{"compound": "Zn on Hf's site near the interface of amorphous HfO2 on amorphous InGa3Zn2O8", "system": "0.1 Å into the amorphous InGa3Zn2O8 from interface 1, at a site bonded to 6 O", "method": "TASK", "remark": "one site in one model; shallow levels aren't counted; includes a wider rearrangement of the stack; its depth differs with its charge", "stable charge with the Fermi level at the VBM of amorphous InGa3Zn2O8 [e]": 1, "stable charge with the Fermi level at the CBM of amorphous InGa3Zn2O8 [e]": -2}